At the SevenNet-l3i5 (machine-learned potential) level, CdPb3S3Se (R3m, No. 160) shows a stiffness matrix element C44 of 27.17 GPa, a ν_VRH of 0.344, a polycrystalline longitudinal elastic wave velocity vl of 3.336 km s⁻¹, an aggregate shear-wave velocity VS of 1.625 km s⁻¹ and a Debye temperature (elastic) of 183.3 K.

According to SevenNet-0 (machine-learned potential), LaTiAl2O6 (P4/mmm, No. 123) has a stiffness matrix element C44 of 74.18 GPa, a ν_VRH of 0.320, a polycrystalline longitudinal elastic wave velocity vl of 7.884 km s⁻¹, an aggregate shear-wave velocity VS of 4.057 km s⁻¹ and a Debye temperature (elastic) of 622.9 K.

According to SevenNet-0 (machine-learned potential), Hg2Mg5S7 (I-4m2, No. 119) has a stiffness matrix element C44 of 26.70 GPa, a ν_VRH of 0.338, a polycrystalline longitudinal elastic wave velocity vl of 4.583 km s⁻¹, an aggregate shear-wave velocity VS of 2.266 km s⁻¹ and a Debye temperature (elastic) of 261.9 K.

According to MACE-MPA-0 (machine-learned potential), Ba2PbScTi2O9 (P-3m1, No. 164) has a stiffness matrix element C44 of 66.30 GPa, a ν_VRH of 0.276, a polycrystalline longitudinal elastic wave velocity vl of 6.059 km s⁻¹, an aggregate shear-wave velocity VS of 3.372 km s⁻¹ and a Debye temperature (elastic) of 470.2 K.